Calculated properties

According to HSE06-D3(BJ)//r²SCAN+rVV10, the ligand transfer F* + BCl3 → Cl* + BFCl2, which hands Cl to a top Hf atom (originally bonded to 5 F and 3 O) on fluorinated monoclinic HfO2(-111), with 18.3 F per nm² (1.31 nm² cell) (remark: r2SCAN+rVV10 missed its lab check on barriers; a lower path may exist; a surface atom is also pulled from its site; the starting site has a lower form; the surface is metastable, as it has a lower form) has an activation barrier relative to the adsorbed state of 0.84 eV, a transition-state energy relative to the separated reactants of 0.33 eV and an Ea,rev (from the adsorbed products) of 0.70 eV. At the rev-vdW-DF2//r²SCAN+rVV10 level, the reaction C3H9OSi* + H* → C3H10OSi at a full inhibitor layer of (dimethylamino)trimethylsilane (bound by SiMe3(NMe2) + H* → SiC3H9* + C2H7N; 0.7 per nm²) on methylated amorphous SiO₂ with 2.8 Si-CH₃/nm² and 1.4 OH/nm² (model of SiOCH) (A = 1.45 nm² per cell) (remark: r2SCAN+rVV10 missed its lab check on layers' densities and losses; from a constrained structure, not a true saddle; one patch of a glass that a learned potential made; the products lie above the transition state; the saddle may be that of another motion; the slab may have a lower form) shows an Ea of 5.22 eV. According to ωB97M-V//r²SCAN+rVV10, the reaction SiH4(g) + H* → SiH3* + H2(g) (exchange with a surface group; the molecule's Si atom gives one of its own H atoms to the leaving group, and takes the surface's) at a surface Si atom at a step's edge on H-covered 4H-SiC(000-1) with bilayer steps (2.62 nm² cell) (remark: not checked against measurements) has an activation barrier relative to the adsorbed state of 2.48 eV, a transition-state energy relative to the separated reactants of 2.22 eV, an activation energy of the reverse reaction starting from the adsorbed products of 2.00 eV and an Ea,overall incl. desorption (largest energy increase from any state to a later one) of 2.48 eV. At the RPBE//r²SCAN+rVV10 level, the reaction Al(CH3)2* → AlCH3* + CH3* (decomposition of an adsorbed fragment; the group's CH3 moves to a surface Si atom that is three or more bonds from its site, and its Al atom bonds to a surface Si atom that is two bonds from its site) at the two atoms of one dimer (Si-Al(CH3)2 and Si-CH3) on otherwise bare Si(001)-(2×1) (A = 2.36 nm² per surface cell) (remark: r2SCAN+rVV10 missed its lab check on barriers; a state with two lone dangling bonds may have a lower, spin-polarized form; the surface rearranged as it relaxed) shows an E_act, measured from the start of the reaction coordinate of 0.48 eV, a reverse reaction barrier of 1.20 eV and an overall energy barrier (largest rise from any state to a later one) of 0.48 eV. At the HSE06-D3(BJ)//r²SCAN+rVV10 with a CCSD(T) cluster correction level, the reaction CH3* + H* → CH4(g) (recombinative desorption) at two neighbouring rebonded atoms at a step's foot (Ge-CH3 and Ge-H) on otherwise H-covered Si(001)-2×1 with rebonded SB steps (4.73 nm² cell) (remark: r2SCAN+rVV10 missed its lab check on barriers; a state with two lone dangling bonds may have a lower, spin-polarized form) shows an Ea of 2.80 eV. At the optB88-vdW//r²SCAN+rVV10 level, the reaction OH* + EtOH → OEt* + H2O (EtOH = ethanol) on amorphous Al2O3 with 7.2 OH per nm² (1.11 nm² cell) (remark: r2SCAN+rVV10 missed its lab check on barriers; one patch of a glass that a learned potential made; the slab has a lower form) shows an activation energy from the adsorbed state of 0.92 eV and a transition-state energy relative to the separated reactants of -0.25 eV. At the HSE06-D3(BJ)//r²SCAN+rVV10 level, the etch step (*N)2(*NH)SiCl + HF(g) → (*N)2SiClF···*NH2 (HF adding across the Si-N back bond (to *NH)) on β-Si3N4(0001) with 6.0 NH2 and 6.0 NH per nm² (1.50 nm² cell) (remark: r2SCAN+rVV10 missed its lab check on barriers) shows an activation barrier relative to the adsorbed reactants of 1.65 eV, a transition-state energy relative to the separated reactants of 0.96 eV and an activation energy of the reverse reaction of 0.61 eV. According to r²SCAN+rVV10, the reaction SiH2(g) → SiH2* (addition to dangling bonds; the Si atom bridges the two sites) at the two atoms of one dimer (bare Ge and bare Ge) on unpassivated, adsorbate-free Ge(001) surface, 2×1 (A = 2.56 nm² per surface cell) (remark: this method missed its lab check on barriers; no saddle was found) has an E_act, measured from the start of the reaction coordinate of 0.00 eV. According to r²SCAN+rVV10, the reaction O-H* + HfCl4 → O-HfCl3* + HCl on amorphous MoO3 with 4.1 OH per nm² (a model of molybdenum's native oxide) (1.46 nm² cell) (remark: this method missed its lab check on barriers; one patch of a glass that a learned potential made) has an activation energy from the adsorbed state of 0.48 eV and a transition-state energy relative to the separated reactants of -0.68 eV. At the rev-vdW-DF2//r²SCAN+rVV10 level, the reaction MoCl3* → MoCl2* + Cl* (further dissociation; following MoCl5 → MoCl4* + Cl* and then MoCl4* → MoCl3* + Cl*; the grafted Mo is bonded to four Ru of the surface) on Ru(0001) clean surface (A = 1.01 nm² per surface cell) (remark: not checked against measurements; other bonds change too) shows an E_act, measured from the start of the reaction coordinate of 0.03 eV and a reverse reaction barrier of 0.85 eV. According to rev-vdW-DF2//r²SCAN+rVV10, the reaction OH* + Hacac → acac* + H2O (Hacac = acetylacetone (enol)) on O-covered TiN(111) (1 ML O in the sites the next N layer would occupy), 1/3 of the O carrying H (A = 0.93 nm² per cell) (remark: r2SCAN+rVV10 missed its lab check on barriers; a higher saddle may lie on the way) has an activation energy from the adsorbed state of 3.01 eV and a transition-state energy relative to the separated reactants of 2.06 eV. According to r²SCAN+rVV10, the reaction N-AlEt2* + N2H4 → N-AlEt(NHNH2)* + C2H6 (co-reactant's ligand exchange; following N-H* + AlEt3 → N-AlEt2* + C2H6; the grafted Al is bonded to one N and one NH2 of the surface) on NH₂- and H-covered AlN(101̄0), each outermost Al bearing one NH₂ and each outermost N one H (A = 0.93 nm² per surface cell) (remark: this method missed its lab check on barriers) has an activation barrier relative to the adsorbed state of 1.38 eV, a transition-state energy relative to the separated reactants of 0.84 eV and an activation energy of the reverse reaction starting from the adsorbed products of 2.00 eV.